First-principles data

crystal, space group, case, method, remark, substitution energy [eV]
monoclinic In5GaP4Sb2, Cm, "Pb_In (site 2 of 5), 1-in-15 replacement", r²SCAN+SOC, -, 1.53
tetragonal CaPtIn5, P4/mmm, "Zn_Pt, 1-in-4 replacement", PET-OMat-S (machine-learned potential), -, 1.64
rhombohedral TaWMo4Al2, R-3m, "Hf_Ta, 1-in-4 replacement", MS-PBEl, doubtful: it includes the strain energy of another functional's geometry, 0.44
orthorhombic InGaBAs3, Imm2, "Sn_In, 1-in-5 replacement", MACE-MPA-0 (machine-learned potential), -, 0.33
Cu2ZnGeTe4, I-4, "S substituting for Te, 1 in 16", PBEsol, -, -0.42
In7AlP2Sb6, Pm, "Mg substituting for In (site 3 of 7), 1 in 14", AM05, doubtful: it includes the strain energy of another functional's geometry, 0.04
D024 TiPt3, -, "Sb_Pt (site 1 of 2), 1-in-24 replacement", r²SCAN, -, 2.08
tetragonal HfVGa, I4/mmm, "Mn_V, 1-in-10 replacement", PET-OMat-S (machine-learned potential), -, 0.09
orthorhombic Sr2CuO3, Immm, "Al_Cu, 1-in-5 replacement", r²SCAN, -, -3.49
zircon-type ScVO4, I41/amd, "Li substituting for Sc, 1 in 6", r²SCAN+rVV10, -, 9.99
HfGa2-type TiAl2, -, "Ag_Ti, 1-in-8 replacement", r²SCAN, -, 1.85
LaTiNbO6, C2, "F substituting for O (site 2 of 6), 1 in 24", AM05, doubtful: it includes the strain energy of another functional's geometry, 0.28
MgSnF6, R-3, "Bi substituting for Sn, 1 in 4", PET-OMat-S+D3(BJ) (machine-learned potential), -, 2.68
rhombohedral Sc2BiS, R-3m, "Se_S, 1-in-7 replacement", PBEsol, -, 0.58
SC16 GaAs, -, "Ge_As, 1-in-16 replacement", LDA, doubtful: it includes the strain energy of another functional's geometry, 0.75
tetragonal Pt2Ag, I4/mmm, "Pd_Pt, 1-in-18 replacement", PET-OMat-S (machine-learned potential), -, -0.14
HfTeSe4, -, "Br_Se (next to 2 Hf and 1 Te) in a sheet, 1-in-24 replacement", optPBE-vdW, doubtful: it includes the strain energy of another functional's geometry, -0.18
LN-type ZnSnO3, -, "Hf_Sn, 1-in-8 replacement", PBEsol, -, -5.20
ilmenite-type ZnGeO3, -, "Cu_Zn, 1-in-8 replacement", AM05, doubtful: it includes the strain energy of another functional's geometry, 2.68
anti-CdI2-type Ta2C, -, "Sn_Ta, 1-in-18 replacement", r²SCAN, -, 3.60
tetragonal AgAuGa2Se4, I-4, "Cd_Ag, 1-in-5 replacement", HSE06, doubtful: it includes the strain energy of another functional's geometry, 0.45
orthorhombic Fe6B2Si, Immm, "Os_Fe (10-fold site), 1-in-24 replacement", r²SCAN+rVV10, -, 0.56
tetragonal Ti2Rh, I4/mmm, "Au_Ti, 1-in-18 replacement", rMS-RPBEl, doubtful: it includes the strain energy of another functional's geometry, 0.76
monoclinic GeSb2Se2Te2, Cm, "Bi_Te (next to 3 Ge and 3 Sb), 1-in-12 replacement", MACE-MPA-0 (machine-learned potential), doubtful: it includes the strain energy of another functional's geometry, 0.50
monoclinic ordered Hf0.5Ti0.5Te2, P2/m, "In_Hf, 1-in-4 replacement", r²SCAN+rVV10, -, 2.58
wurtz-stannite MgCu2SiSe4, -, "C_Se (site 3 of 3), 1-in-16 replacement", r²SCAN, -, 3.74
Pb2AlNbO6, Fm-3m, "Sn substituting for Pb, 1 in 8", vdW-DF3-opt2, doubtful: it includes the strain energy of another functional's geometry, 0.42
tetragonal VW2MoSi8, P4/mmm, "Sb_Si (next to 5 Si, 4 V and 1 W), 1-in-32 replacement", rev-vdW-DF2, doubtful: it includes the strain energy of another functional's geometry, 2.03
4Hb-TaS2, -, "Li_Ta (site 2 of 2), 1-in-12 replacement", r²SCAN+D3(BJ)-ATM, -, 2.66
La6BiO12, R-3, "Cl substituting for O (next to 1 Bi), 1 in 24", HSE06, doubtful: the cell isn't fully relaxed, -1.25
Sr2Pd3AuGa4, P-4m2, "Cd substituting for Ga (site 1 of 3), 1 in 16", HSE06, doubtful: it includes the strain energy of another functional's geometry, 0.44
tetragonal Ti2Ru, I4/mmm, "Ta_Ti, 1-in-18 replacement", HSE06, -, -0.05